Cs1 Cu3 S2 in #164, uniaxial strain ∥ [1-100]: -4.5%, transverse dimensions constant
functional: HSE06
calculated band-gap energy: 2.38 eV

O8 Si1 Ti3 in #10, (001) in-plane biaxial strain of -2.4%
functional: HSE03
calculated band-gap energy: 2.86 eV

ordered W0.25Mo0.75Te2 in #25, +2% axial strain in the [100] direction
functional: HSE06@PBE
calculated band-gap energy: 1.08 eV

Ge2 Te5 Y2 in #164, (0001) in-plane biaxial strain of +3%
functional: rev-vdW-DF2
calculated band-gap energy: 0.62 eV

Al1 Hf4 N3 in #194
functional: HSE06
calculated band-gap energy: 0.00 eV

Li2 Nb1 O6 Ta1 in #146, (0001) in-plane biaxial strain of +0.8%
functional: HSE06@PBE
calculated band-gap energy: 5.52 eV

Cd2 Mg1 O4 Zn1 in #156
functional: PBE0
calculated band-gap energy: 2.23 eV

Sb2 Se2 Te1 in #160, (0001) in-plane biaxial strain of +1%
functional: HSE06
remark: doubtful: the step to a band edge, which was taken from another method's bands, may not hold here
calculated band-gap energy: 0.21 eV

AuIn2Sb2 in P-1, -0.75% biaxial strain in the (001) plane
functional: PBEsol
calculated band-gap energy: 0.00 eV

Cd2 Pb1 Te3 in #44
functional: HSE06
calculated band-gap energy: 1.82 eV

ordered Ge0.5Si2.5N4 in #6
functional: LAK
calculated band-gap energy: 5.02 eV

Mo1 Se1 Te1 in #187
functional: PW91
calculated band-gap energy: 0.57 eV

Li3 N1 in #191, +3% biaxial strain parallel to (10-10), zero out-of-plane strain
functional: GW (G0W0@PBE)
calculated band-gap energy: 1.58 eV
experiment: unstrained Li3 N1 (P6/mmm): band gap 2.2 eV (300 K)

HfSnGe3SiN8 in Pm
functional: PBEsol
calculated band-gap energy: 1.39 eV

K1 Mg1 Sb1 in #129
functional: LDA
calculated band-gap energy: 1.26 eV

NaCl-type NaBr, (111) in-plane biaxial strain of +0.75%
functional: PBEsol
calculated band-gap energy: 3.88 eV
experiment: unstrained NaBr (NaCl structure, Fm-3m): band gap 7.5 eV (approximate value)